Simulation summary

Compound, Space group, Functional, Result
Bi₃Tb₄, #220, r²SCAN+rVV10, average Bader volume of Tb 20.7 Å^3; average Bader volume of Bi 40.6 Å^3
Rb2SbB3O8, P21/c, r2SCAN, average Bader volume of Rb 25.2 Å^3; average Bader volume of Sb 8.8 Å^3; average Bader volume of B 1.5 Å^3; average Bader volume of O 15.3 Å^3
Na₂ZnU₂(C₂O₄)₆·4H₂O, #2, r²SCAN+U, average Bader volume of Na 9.4 Å^3; average Bader volume of Zn 9.0 Å^3; average Bader volume of U 15.7 Å^3; average Bader volume of H 1.8 Å^3; average Bader volume of C 4.9 Å^3; average Bader volume of O 15.6 Å^3
Al₄Au₃MgSr₂, #115, r2SCAN, average Bader volume of Sr 19.1 Å^3; average Bader volume of Mg 7.7 Å^3; average Bader volume of Au 37.1 Å^3; average Bader volume of Al 15.1 Å^3
ThTi2O6, C2/m, r2SCAN, average Bader volume of Th 17.6 Å^3; average Bader volume of Ti 7.0 Å^3; average Bader volume of O 14.1 Å^3
U₂SrRb₂S₇, #139, r²SCAN+rVV10, average Bader volume of Rb 29.9 Å^3; average Bader volume of Sr 21.6 Å^3; average Bader volume of U 18.0 Å^3; average Bader volume of S 33.3 Å^3
HfTi2C3, Immm, r2SCAN, average Bader volume of Hf 10.6 Å^3; average Bader volume of Ti 8.1 Å^3; average Bader volume of C 13.0 Å^3
MoBa₂O₄, #71, r²SCAN+U, average Bader volume of Ba 23.1 Å^3; average Bader volume of Mo 10.3 Å^3; average Bader volume of O 13.6 Å^3
AlNi₂Y, #166, r2SCAN, average Bader volume of Y 15.8 Å^3; average Bader volume of Ni 20.8 Å^3; average Bader volume of Al 9.4 Å^3
Li3Sr2YbBiSb2, Amm2, r²SCAN+rVV10, average Bader volume of Li 4.3 Å^3; average Bader volume of Sr 21.0 Å^3; average Bader volume of Yb 20.1 Å^3; average Bader volume of Bi 62.7 Å^3; average Bader volume of Sb 52.9 Å^3
CoV₂Ge, #11, r2SCAN, average Bader volume of V 10.6 Å^3; average Bader volume of Co 13.1 Å^3; average Bader volume of Ge 16.5 Å^3
AuPd₅As₂, #71, r2SCAN, average Bader volume of Pd 16.2 Å^3; average Bader volume of Au 20.4 Å^3; average Bader volume of As 15.3 Å^3
NiLa₂PN, #11, r2SCAN, average Bader volume of La 21.2 Å^3; average Bader volume of Ni 14.2 Å^3; average Bader volume of P 26.3 Å^3; average Bader volume of N 14.6 Å^3
Mo₁₂Ge₃Si, #47, r2SCAN, average Bader volume of Mo 14.8 Å^3; average Bader volume of Ge 15.3 Å^3; average Bader volume of Si 14.7 Å^3
TaNiIrZn, F-43m, r2SCAN, average Bader volume of Ta 12.7 Å^3; average Bader volume of Ni 12.4 Å^3; average Bader volume of Ir 20.3 Å^3; average Bader volume of Zn 11.0 Å^3
GaTl₃Na₂Br₆, #12, r²SCAN+rVV10, average Bader volume of Na 9.8 Å^3; average Bader volume of Tl 32.1 Å^3; average Bader volume of Ga 23.9 Å^3; average Bader volume of Br 39.2 Å^3
InPd₄Sb₁₂, #204, r²SCAN+rVV10, average Bader volume of Pd 19.7 Å^3; average Bader volume of In 27.1 Å^3; average Bader volume of Sb 26.9 Å^3
PtNi₃LaB, #191, r2SCAN, average Bader volume of La 19.1 Å^3; average Bader volume of Ni 12.1 Å^3; average Bader volume of Pt 19.5 Å^3; average Bader volume of B 7.9 Å^3
MnAu8, I4/mmm, r2SCAN, average Bader volume of Mn 11.0 Å^3; average Bader volume of Au 18.1 Å^3
Bi₄In₂MgBa₂, #12, r²SCAN+rVV10, average Bader volume of Ba 29.5 Å^3; average Bader volume of Mg 9.6 Å^3; average Bader volume of In 26.2 Å^3; average Bader volume of Bi 44.8 Å^3
ThGeO₄, #88, r2SCAN, average Bader volume of Th 16.8 Å^3; average Bader volume of Ge 7.3 Å^3; average Bader volume of O 13.1 Å^3
La2Mg4RhPt, Amm2, r2SCAN, average Bader volume of La 26.2 Å^3; average Bader volume of Mg 12.1 Å^3; average Bader volume of Rh 42.5 Å^3; average Bader volume of Pt 42.6 Å^3
PdNi₆Fe, #187, r2SCAN, average Bader volume of Fe 10.7 Å^3; average Bader volume of Ni 11.0 Å^3; average Bader volume of Pd 14.2 Å^3
VCe₂K₂S₆, #12, r²SCAN+rVV10, average Bader volume of K 21.8 Å^3; average Bader volume of Ce 18.5 Å^3; average Bader volume of V 11.0 Å^3; average Bader volume of S 32.1 Å^3